Relaxed structures from a DFT study of Pt on Si's site in SiC (F-43m)

They can include metastable forms and reference structures, such as a clean host or a free molecule. Learned potentials proposed many of the starting structures, and made any amorphous part.

A periodic cell (C128PtSi127, charge -1, net moment 3 μB), relaxed in HSE06:
256
Lattice="-8.6976 8.6976 8.6976 8.6976 -8.6976 8.6976 8.6976 8.6976 -8.6976" pbc="T T T"
Si 6.525 8.698 -6.523
C 5.436 7.611 -5.437
C 9.764 7.59 -5.435
Si 4.348 4.348 -4.346
Si 8.696 4.348 -4.349
Si 6.522 6.522 -4.349
Si 10.869 6.523 -4.346
Si 8.697 8.695 -4.346
C 3.261 3.262 -3.261
C 7.611 3.262 -3.263
C 11.96 3.262 -3.262
C 5.436 5.438 -3.263
C 9.782 5.433 -3.26
C 7.606 7.609 -3.26
C 5.436 9.786 -3.262
C 3.261 11.958 -3.262
Si 4.348 2.175 -2.169
Si 13.046 2.174 -2.174
Si 6.522 4.348 -2.174
Si 10.872 4.348 -2.173
Si 4.347 6.531 -2.182
Si 8.696 6.522 -2.173
Si 2.174 8.698 -2.175
Si 6.522 8.698 -2.173
Si 4.348 10.872 -2.174
Si 2.175 13.046 -2.173
C 11.958 1.088 -1.086
C 16.306 1.087 -1.089
C 5.438 3.264 -1.092
C 9.786 3.262 -1.089
C 7.61 5.436 -1.087
C 11.96 5.429 -1.08
C 3.26 5.457 -1.107
C 5.436 7.613 -1.089
C 9.782 7.609 -1.084
C 3.262 9.785 -1.086
C 7.603 9.786 -1.08
C 1.094 11.958 -1.08
C 3.261 14.132 -1.089
Si -0.001 0.001 0.001
Si 13.046 0.003 0.004
Si 2.162 2.176 -0.012
Si 6.535 2.173 -0.012
Si 10.869 2.174 0.001
Si 8.697 4.348 0.001
Si 13.046 4.346 0.004
Si 4.346 4.361 -0.012
Si 2.171 6.523 -0.002
Si 6.522 6.523 0.001
Si -0.002 8.698 0
Si 4.348 8.695 0.001
Si 2.177 10.872 0.004
Si 6.519 10.872 0.004
Si 0.001 13.046 0.001
C 5.545 0.978 0.978
C 3.152 3.371 0.978
C 11.958 -1.086 1.088
C 16.305 -1.089 1.087
C 1.081 1.085 1.085
C 9.784 1.087 1.087
C 14.134 1.089 1.089
C -1.087 3.262 1.087
C 7.615 3.264 1.085
C 11.958 3.26 1.089
C 5.437 5.441 1.085
C 9.786 5.438 1.087
C 1.066 5.457 1.087
C 3.261 7.61 1.087
C 7.611 7.613 1.087
C 1.087 9.785 1.089
C 5.434 9.784 1.089
C -1.089 11.958 1.087
C 3.263 11.96 1.089
C 1.085 14.132 1.087
Si 4.348 -2.169 2.175
Si 13.046 -2.174 2.175
Si 2.162 -0.012 2.176
Si 6.535 -0.012 2.173
Si 10.869 0.001 2.174
Si 0.004 2.175 2.175
Pt 4.348 2.174 2.174
Si 8.692 2.175 2.175
Si 13.046 2.174 2.175
Si -2.173 4.348 2.174
Si 10.869 4.348 2.175
Si 2.162 4.361 2.173
Si 6.534 4.361 2.176
Si -0.009 6.531 2.174
Si 4.348 6.519 2.175
Si 8.705 6.531 2.176
Si 2.174 8.695 2.174
Si 6.522 8.695 2.175
Si -0.001 10.872 2.175
Si 4.348 10.872 2.175
Si 2.174 13.049 2.175
Si -0.009 15.213 2.176
C 3.261 -3.261 3.262
C 7.611 -3.264 3.262
C 11.96 -3.262 3.262
C 5.438 -1.092 3.264
C 9.786 -1.089 3.262
C -1.087 1.087 3.262
C 7.615 1.085 3.264
C 11.958 1.089 3.26
C -3.262 3.26 3.26
C 1.082 3.264 3.264
C 9.784 3.262 3.262
C -1.09 5.438 3.262
C 3.259 5.441 3.264
C 7.63 5.457 3.263
C -3.263 7.611 3.262
C 1.085 7.613 3.262
C 5.436 7.61 3.262
C -1.089 9.786 3.262
C 3.263 9.784 3.26
C -3.264 11.958 3.263
C 1.087 11.96 3.261
C 5.434 11.96 3.26
C -1.095 14.127 3.261
C 3.152 0.978 3.371
C 5.544 3.371 3.371
Si 4.348 -4.346 4.348
Si 8.696 -4.349 4.348
Si 6.522 -2.174 4.348
Si 10.872 -2.173 4.348
Si 8.697 0.001 4.348
Si 13.046 0.003 4.346
Si -2.173 2.174 4.348
Si 10.869 2.175 4.348
Si -0.001 4.348 4.348
Si 13.046 4.346 4.346
Si -2.175 6.522 4.348
Si 2.175 6.523 4.348
Si 0.001 8.698 4.348
Si 4.349 8.695 4.348
Si 2.177 10.872 4.346
Si 6.519 10.872 4.346
Si 4.347 -0.012 4.361
Si 2.162 2.173 4.361
Si 6.535 2.176 4.361
Si 4.35 4.361 4.361
Si 8.697 4.351 4.351
Si 6.525 6.524 4.351
Si -4.349 8.698 4.351
Si -2.176 10.872 4.351
C 5.436 -3.264 5.438
C 9.783 -3.26 5.433
C 7.61 -1.087 5.436
C 11.96 -1.08 5.429
C 5.438 1.085 5.441
C 9.786 1.087 5.438
C -1.09 3.262 5.438
C 3.259 3.264 5.441
C -3.263 5.429 5.429
C 1.087 5.436 5.436
C 9.788 5.438 5.438
C -1.086 7.609 5.433
C 3.261 7.613 5.438
C 7.612 7.614 5.438
C -3.262 9.785 5.437
C 1.094 9.786 5.429
C 5.434 9.785 5.435
C 3.26 -1.108 5.457
C 1.066 1.087 5.457
C 7.63 3.263 5.457
C 5.436 5.457 5.457
Si 6.522 -4.349 6.522
Si 10.869 -4.346 6.523
Si 4.347 -2.183 6.532
Si 8.696 -2.173 6.522
Si 2.171 -0.002 6.524
Si 6.522 0.001 6.523
Si -0.009 2.173 6.532
Si 4.348 2.175 6.519
Si 8.705 2.176 6.532
Si -2.175 4.348 6.522
Si 2.175 4.348 6.523
Si 6.525 4.351 6.524
Si -4.348 6.515 6.515
Si 0.001 6.522 6.522
Si 4.349 6.531 6.531
Si 8.698 6.525 6.525
Si -6.523 8.699 6.523
Si -2.173 8.695 6.523
Si 2.174 8.698 6.522
Si 6.522 8.699 6.525
Si 0.007 10.871 6.515
C 5.436 -5.437 7.611
C 9.764 -5.435 7.59
C 7.607 -3.26 7.609
C 5.436 -1.089 7.613
C 9.783 -1.084 7.609
C 3.261 1.087 7.61
C 7.611 1.087 7.613
C -3.263 3.262 7.611
C 1.085 3.262 7.613
C 5.436 3.262 7.61
C -1.086 5.433 7.609
C 3.261 5.438 7.613
C 7.612 5.438 7.614
C -7.611 7.611 7.611
C -3.261 7.59 7.59
C 1.09 7.609 7.609
C 5.435 7.618 7.618
C -5.439 9.783 7.605
C -1.067 9.784 7.59
Si 6.525 -6.523 8.698
Si 8.697 -4.346 8.695
Si 2.174 -2.176 8.699
Si 6.522 -2.173 8.698
Si -0.002 0 8.699
Si 4.348 0.001 8.696
Si 2.174 2.174 8.696
Si 6.522 2.175 8.696
Si 0.001 4.348 8.698
Si 4.349 4.348 8.696
Si -4.349 4.351 8.698
Si -6.523 6.523 8.699
Si -2.173 6.523 8.695
Si 2.174 6.522 8.698
Si 6.522 6.525 8.699
Si -4.348 8.686 8.686
Si 0 8.695 8.696
C 5.436 -3.262 9.786
C 3.262 -1.086 9.785
C 7.603 -1.08 9.786
C 1.087 1.088 9.785
C 5.434 1.089 9.785
C -1.089 3.262 9.786
C 3.263 3.26 9.785
C -3.262 5.437 9.785
C 1.094 5.429 9.786
C 5.434 5.435 9.785
C -5.439 7.606 9.783
C -1.067 7.59 9.784
Si 4.348 -2.174 10.872
Si 2.177 0.003 10.872
Si 6.519 0.003 10.872
Si -0.001 2.175 10.872
Si 4.348 2.174 10.872
Si 2.177 4.346 10.872
Si 6.519 4.346 10.872
Si -2.176 4.351 10.872
Si 0.008 6.515 10.871
C 3.261 -3.262 11.958
C 1.094 -1.08 11.959
C -1.089 1.087 11.958
C 3.263 1.089 11.96
C 1.087 3.261 11.96
Si 2.175 -2.173 13.047
Si 0.001 0.001 13.047
Si 2.174 2.175 13.049
C 3.261 -1.089 14.132
C 1.085 1.087 14.132
C -1.095 3.261 14.127
Si -0.009 2.176 15.213

A periodic cell (C128PtSi127, charge +1, net moment 1 μB), relaxed in DD-r2SCAN (15.3% exact exchange):
256
Lattice="-8.6886 8.6886 8.6886 8.6886 -8.6886 8.6886 8.6886 8.6886 -8.6886" pbc="T T T"
Si 6.501 8.702 -6.502
C 5.429 7.595 -5.429
C 9.772 7.598 -5.434
Si 4.345 4.345 -4.346
Si 6.519 6.511 -4.34
Si 10.864 6.511 -4.34
Si 4.342 8.691 -4.342
C 3.258 3.262 -3.258
C 7.601 3.252 -3.253
C 11.946 3.258 -3.257
C 5.431 5.43 -3.258
C 9.774 5.428 -3.258
C 3.26 7.604 -3.26
C 7.603 7.602 -3.262
C 5.432 9.774 -3.26
C 3.26 11.942 -3.26
Si 4.348 2.178 -2.176
Si 8.689 2.169 -2.168
Si 13.028 2.177 -2.169
Si 6.518 4.344 -2.172
Si 10.86 4.344 -2.17
Si 2.18 4.365 -2.181
Si 4.348 6.522 -2.174
Si 8.689 6.516 -2.172
Si 2.173 8.689 -2.173
Si 6.518 8.689 -2.173
Si 4.346 10.858 -2.172
Si 2.174 13.02 -2.174
C 3.253 1.091 -1.084
C 7.601 1.085 -1.084
C 11.95 1.086 -1.084
C 1.092 3.287 -1.092
C 5.43 3.26 -1.086
C 9.775 3.258 -1.085
C 3.263 5.439 -1.087
C 7.603 5.431 -1.087
C 1.086 7.604 -1.087
C 5.434 7.605 -1.087
C 9.772 7.603 -1.087
C 3.26 9.772 -1.087
C 1.087 11.939 -1.087
C 3.272 14.099 -1.088
C 1.143 16.172 -1.143
Pt -0.001 0 0
Si 4.344 0 0
Si 8.688 0 0
Si 13.032 0 0
Si 2.198 2.224 -0.023
Si 6.516 2.173 0
Si 10.86 2.173 0.001
Si 8.688 4.344 0
Si -0.001 4.364 0
Si 4.355 4.359 -0.003
Si 2.174 6.523 0
Si 6.52 6.52 -0.001
Si -0.001 8.688 0
Si 4.347 8.689 0
Si 2.174 10.854 0.001
Si -0.001 13.013 0
Si 4.355 13.018 0.004
Si 2.198 15.153 0.024
C 7.6 -1.085 1.084
C 11.95 -1.086 1.085
C 5.426 1.086 1.085
C 9.775 1.085 1.084
C 14.122 1.091 1.084
C 1.143 1.205 1.144
C -1.093 3.287 1.093
C 3.272 3.279 1.089
C 7.601 3.258 1.085
C 11.946 3.26 1.086
C 1.087 5.438 1.088
C 5.435 5.437 1.087
C 9.773 5.431 1.087
C -1.088 7.604 1.087
C 3.26 7.605 1.087
C 7.604 7.603 1.088
C 1.086 9.773 1.087
C 5.434 9.772 1.088
C -1.088 11.939 1.088
C 3.263 11.938 1.088
C 1.092 14.09 1.092
C -1.144 16.172 1.144
Si 8.689 -2.169 2.168
Si 2.186 -0.013 2.187
Si 6.515 -0.001 2.17
Si 10.861 0.001 2.17
Si -0.024 2.224 2.198
Si 4.348 2.177 2.17
Si 8.687 2.169 2.168
Si 13.028 2.178 2.176
Si 6.516 4.344 2.17
Si 10.858 4.344 2.172
Si -2.181 4.365 2.181
Si 2.174 4.357 2.174
Si -0.001 6.523 2.175
Si 4.346 6.519 2.172
Si 8.687 6.516 2.172
Si -2.174 8.689 2.174
Si 2.173 8.688 2.174
Si 6.518 8.688 2.173
Si 0 10.854 2.175
Si 4.348 10.855 2.174
Si -2.175 13.02 2.174
Si 2.18 13.012 2.181
Si 0.023 15.153 2.198
C 7.601 -3.252 3.253
C 11.946 -3.259 3.258
C 5.428 -1.086 3.256
C 9.775 -1.084 3.254
C -1.085 1.091 3.254
C 3.259 1.093 3.259
C 7.601 1.084 3.254
C 11.948 1.085 3.256
C -3.259 3.262 3.259
C 1.088 3.279 3.272
C 5.43 3.258 3.258
C 9.775 3.252 3.253
C -1.088 5.439 3.264
C 3.26 5.435 3.261
C 7.602 5.428 3.258
C 11.945 5.43 3.259
C -3.261 7.604 3.261
C 1.086 7.605 3.261
C 5.432 7.603 3.261
C 9.773 7.602 3.262
C -1.088 9.772 3.261
C 3.26 9.773 3.261
C -3.261 11.942 3.261
C 1.087 11.938 3.264
C -1.089 14.099 3.272
C 3.258 14.115 3.259
Si 4.345 -4.346 4.346
Si 8.692 -4.33 4.333
Si 6.516 -2.169 4.342
Si 10.862 -2.167 4.34
Si -0.001 0 4.345
Si 4.345 -0.003 4.346
Si 8.688 0 4.341
Si -2.176 2.178 4.349
Si 2.169 2.177 4.349
Si 6.514 2.167 4.34
Si 10.86 2.169 4.342
Si -4.347 4.345 4.346
Si 4.342 4.343 4.343
Si 8.684 4.33 4.333
Si -2.174 6.522 4.349
Si 2.171 6.519 4.347
Si 6.512 6.511 4.34
Si 10.857 6.512 4.34
Si -4.343 8.691 4.343
Si -0.001 8.688 4.348
Si 4.342 8.686 4.343
Si -2.173 10.858 4.347
Si 2.173 10.855 4.349
Si -0.004 4.359 4.356
Si 0.003 13.018 4.356
C 7.599 -5.41 5.417
C 5.428 -3.253 5.428
C 9.775 -3.249 5.425
C 3.255 -1.086 5.428
C 7.601 -1.084 5.428
C 1.084 1.086 5.427
C 5.427 1.085 5.428
C 9.775 1.084 5.428
C 7.601 3.249 5.425
C -1.087 3.26 5.431
C 3.257 3.258 5.43
C -3.259 5.43 5.431
C 1.086 5.437 5.436
C 5.43 5.426 5.43
C 9.777 5.41 5.417
C -5.43 7.595 5.43
C -1.088 7.605 5.435
C 3.26 7.603 5.433
C 7.604 7.598 5.435
C -3.261 9.774 5.433
C 1.087 9.772 5.435
C 5.429 9.782 5.43
Si 8.712 -6.465 6.491
Si 6.514 -4.331 6.515
Si 4.342 -2.169 6.517
Si 8.688 -2.166 6.514
Si 2.169 -0.001 6.516
Si 6.515 -0.001 6.515
Si -0.001 2.173 6.517
Si 4.339 2.167 6.515
Si 8.688 2.166 6.514
Si -2.172 4.344 6.519
Si 2.169 4.344 6.517
Si 6.507 4.323 6.508
Si -4.341 6.512 6.519
Si -0.001 6.52 6.521
Si 4.339 6.511 6.513
Si 8.664 6.465 6.491
Si -6.502 8.702 6.502
Si -2.173 8.689 6.519
Si 2.172 8.688 6.519
Si 6.501 8.675 6.502
C 7.545 -7.484 7.545
C 5.416 -5.41 7.6
C 3.252 -3.252 7.602
C 7.6 -3.251 7.601
C 5.427 -1.084 7.602
C -1.084 1.085 7.601
C 3.253 1.084 7.601
C 7.601 1.084 7.602
C 5.424 3.249 7.601
C -3.253 3.252 7.602
C 1.085 3.258 7.602
C -1.088 5.431 7.604
C 3.258 5.428 7.603
C 7.596 5.402 7.597
C -3.263 7.602 7.604
C 1.087 7.603 7.605
C 5.434 7.598 7.605
Si 6.49 -6.465 8.712
Si 4.333 -4.33 8.693
Si 2.167 -2.169 8.69
Si 6.513 -2.166 8.689
Si -0.001 0 8.689
Si 4.34 0 8.689
Si -2.168 2.169 8.69
Si 2.167 2.169 8.688
Si 6.513 2.166 8.688
Si -0.001 4.344 8.689
Si 4.333 4.33 8.685
Si -2.173 6.516 8.689
Si 2.172 6.516 8.688
Si 6.49 6.465 8.665
C 5.424 -3.249 9.776
C 3.253 -1.084 9.776
C 1.083 1.085 9.776
C 5.427 1.084 9.776
C -1.086 3.258 9.776
C 3.252 3.252 9.775
C -3.259 5.428 9.775
C 1.086 5.431 9.774
C 5.416 5.41 9.777
C -5.435 7.598 9.773
Si 4.339 -2.167 10.863
Si 2.169 0.001 10.862
Si 0 2.173 10.861
Si 4.342 2.169 10.861
Si -2.171 4.344 10.861
Si 2.171 4.344 10.859
Si -4.341 6.511 10.865
Si 4.34 6.511 10.858
C 3.255 1.085 11.949
C -3.258 3.258 11.947
C 1.085 3.26 11.947
C -1.085 1.086 11.951
Si -0.001 0 13.033
Si -2.17 2.177 13.029
Si 2.175 2.178 13.029
C 1.083 1.091 14.123

A periodic cell (C128PtSi127, net moment 2 μB), relaxed in DD-r2SCAN (15.3% exact exchange):
256
Lattice="-8.6886 8.6886 8.6886 8.6886 -8.6886 8.6886 8.6886 8.6886 -8.6886" pbc="T T T"
C 7.548 7.489 -7.487
Si 8.703 6.477 -6.477
Si 6.515 8.693 -6.49
C 7.602 5.402 -5.402
C 11.943 5.428 -5.428
C 5.422 7.598 -5.416
C 9.774 7.595 -5.413
Si 4.343 4.344 -4.344
Si 8.689 4.328 -4.327
Si 6.517 6.51 -4.337
Si 10.862 6.512 -4.333
Si 4.34 8.689 -4.338
C 11.946 3.258 -3.258
C 5.428 5.427 -3.253
C 9.774 5.425 -3.251
C 3.255 7.603 -3.255
C 7.601 7.6 -3.254
C 5.428 9.775 -3.253
C 7.6 3.247 -3.247
Si 4.336 2.171 -2.171
Si 8.688 2.166 -2.165
Si 13.034 2.174 -2.173
Si 6.513 4.34 -2.168
Si 10.861 4.342 -2.168
Si 4.344 6.518 -2.171
Si 8.687 6.514 -2.169
Si 2.17 8.689 -2.171
Si 6.516 8.689 -2.17
Si 4.342 10.86 -2.17
C 3.24 1.085 -1.085
C 7.599 1.083 -1.083
C 11.954 1.085 -1.084
C 5.424 3.256 -1.085
C 9.776 3.254 -1.083
C 3.258 5.435 -1.086
C 7.601 5.427 -1.084
C 5.43 7.603 -1.085
C 9.772 7.602 -1.085
C 3.256 9.774 -1.085
C 5.431 11.944 -1.085
C 3.265 14.105 -1.09
Pt -0.001 0 0.001
Si 4.33 0 0
Si 8.687 0 0
Si 13.045 0 0.001
Si 2.171 2.198 -0.004
Si 6.51 2.169 0
Si 10.864 2.169 0.001
Si 8.687 4.341 0.001
Si -0.001 4.352 0
Si 4.346 4.35 0
Si 2.17 6.518 0
Si 6.517 6.517 0
Si 10.858 6.517 0.001
Si -0.001 8.689 0
Si 4.343 8.689 0.001
Si 2.171 10.859 0.001
Si -0.001 13.025 0
Si 4.346 13.026 0.001
Si 2.171 15.179 0.004
C 3.24 -1.086 1.086
C 7.599 -1.083 1.083
C 11.954 -1.085 1.085
C 5.421 1.085 1.085
C 9.776 1.083 1.083
C 14.135 1.086 1.086
C -1.088 3.275 1.094
C 3.264 3.272 1.091
C 7.599 3.254 1.084
C 11.951 3.256 1.085
C 1.085 5.434 1.089
C 5.431 5.433 1.086
C 9.774 5.427 1.085
C -1.086 7.603 1.087
C 3.256 7.603 1.086
C 7.602 7.602 1.086
C 1.084 9.774 1.087
C 5.43 9.774 1.086
C -1.087 11.943 1.089
C 3.258 11.942 1.087
C 1.086 14.102 1.094
C 1.138 1.2 1.201
Si 4.336 -2.172 2.172
Si 8.688 -2.166 2.166
Si 13.034 -2.173 2.174
Si 2.171 -0.004 2.199
Si 6.51 0 2.17
Si 10.864 0 2.17
Si -0.017 2.211 2.212
Si 4.341 2.173 2.174
Si 8.687 2.166 2.166
Si 13.039 2.172 2.172
Si 6.513 4.342 2.169
Si 10.861 4.34 2.169
Si -2.176 4.355 2.177
Si 2.169 4.351 2.179
Si -0.001 6.519 2.176
Si 4.342 6.517 2.171
Si 8.687 6.513 2.17
Si -2.172 8.689 2.172
Si 2.17 8.688 2.172
Si 6.516 8.688 2.171
Si -0.001 10.858 2.176
Si 4.344 10.859 2.172
Si -2.172 13.026 2.179
Si 2.174 13.022 2.177
C 7.6 -3.247 3.248
C 9.774 3.247 3.248
C 11.946 -3.258 3.258
C 5.424 -1.085 3.256
C 9.776 -1.084 3.255
C -1.088 1.093 3.276
C 3.264 1.09 3.272
C 7.599 1.084 3.255
C 11.951 1.085 3.256
C -3.257 3.26 3.261
C 1.084 3.286 3.287
C 5.428 3.258 3.258
C -1.088 5.437 3.264
C 3.259 5.435 3.262
C 7.6 5.425 3.252
C 11.947 5.427 3.254
C 1.086 7.604 3.262
C 5.428 7.602 3.254
C 9.774 7.6 3.255
C -1.088 9.773 3.262
C 3.255 9.774 3.256
C -3.261 11.942 3.262
C 1.086 11.94 3.264
Si 4.343 -4.344 4.344
Si 8.689 -4.328 4.328
Si 6.513 -2.169 4.34
Si 10.861 -2.168 4.342
Si 8.687 0 4.341
Si 6.513 2.168 4.342
Si 10.861 2.169 4.34
Si -4.346 4.344 4.344
Si 4.343 4.345 4.345
Si 8.686 4.328 4.328
Si -2.175 6.52 4.347
Si 2.173 6.52 4.349
Si 6.513 6.512 4.335
Si 10.858 6.51 4.338
Si -0.001 8.689 4.349
Si 4.34 8.688 4.339
Si -2.175 10.858 4.349
Si 2.173 10.857 4.347
Si -0.001 0 4.353
Si 4.346 0 4.351
Si -2.176 2.177 4.355
Si 2.169 2.179 4.352
Si -0.003 4.361 4.361
C 7.602 -5.402 5.403
C 11.943 -5.428 5.429
C 5.428 -3.254 5.428
C 9.774 -3.252 5.425
C 3.258 -1.086 5.435
C 7.601 -1.085 5.428
C 1.085 1.088 5.434
C 5.431 1.085 5.433
C 9.774 1.085 5.428
C -1.088 3.264 5.438
C 3.259 3.261 5.435
C 7.6 3.252 5.425
C 11.947 3.254 5.428
C -3.26 5.43 5.431
C 1.086 5.441 5.442
C 5.431 5.428 5.429
C 9.773 5.402 5.403
C -1.09 7.605 5.435
C 3.262 7.604 5.433
C 7.601 7.595 5.414
C -3.264 9.774 5.433
C 1.087 9.772 5.435
C 5.422 9.779 5.417
Si 8.703 -6.478 6.478
Si 6.517 -4.337 6.51
Si 10.862 -4.334 6.512
Si 4.344 -2.171 6.519
Si 8.687 -2.17 6.514
Si 2.171 0 6.519
Si 6.517 0 6.517
Si -0.001 2.175 6.519
Si 4.342 2.171 6.518
Si 8.688 2.17 6.514
Si -2.175 4.347 6.521
Si 2.173 4.349 6.52
Si 6.513 4.334 6.512
Si 10.858 4.337 6.51
Si -4.347 6.515 6.515
Si -0.002 6.523 6.523
Si 4.351 6.517 6.517
Si 8.673 6.477 6.478
Si -2.178 8.689 6.52
Si 2.176 8.688 6.52
Si 6.516 8.685 6.491
C 7.547 -7.487 7.489
C 9.829 7.487 7.488
C 5.421 -5.416 7.599
C 9.774 -5.414 7.596
C 3.255 -3.255 7.604
C 7.601 -3.255 7.601
C 5.43 -1.085 7.604
C 9.772 -1.085 7.603
C -1.086 1.086 7.604
C 3.256 1.086 7.604
C 7.602 1.085 7.603
C 1.086 3.261 7.604
C 5.428 3.254 7.603
C 9.774 3.255 7.601
C -1.09 5.434 7.605
C 3.262 5.433 7.604
C 7.601 5.414 7.596
C -3.268 7.604 7.604
C 1.088 7.606 7.606
C 5.447 7.603 7.604
Si 6.515 -6.49 8.693
Si 4.34 -4.338 8.689
Si 6.516 -2.17 8.689
Si -0.001 0 8.689
Si 4.343 0 8.689
Si -2.172 2.172 8.689
Si 2.17 2.172 8.689
Si 6.516 2.17 8.689
Si -0.001 4.348 8.689
Si 4.341 4.338 8.689
Si -2.178 6.519 8.689
Si 2.176 6.519 8.689
Si 6.516 6.49 8.685
C 5.428 -3.254 9.775
C 3.256 -1.085 9.774
C 1.084 1.086 9.774
C 5.43 1.085 9.775
C -1.088 3.261 9.774
C 3.256 3.256 9.774
C -3.264 5.433 9.774
C 1.087 5.434 9.773
C 5.422 5.417 9.78
Si 4.342 -2.171 10.86
Si 2.171 0 10.859
Si -0.001 2.175 10.859
Si 4.344 2.171 10.86
Si -2.175 4.349 10.858
Si 2.173 4.347 10.858
C 5.431 -1.085 11.944
C -1.087 1.088 11.944
C 3.258 1.086 11.943
C -3.261 3.261 11.943
C 1.086 3.264 11.941
Si -0.001 0 13.026
Si 4.346 0 13.027
Si -2.172 2.179 13.026
Si 2.174 2.177 13.023
C 3.265 -1.091 14.105
C 1.086 1.093 14.103
Si 2.171 0.003 15.179
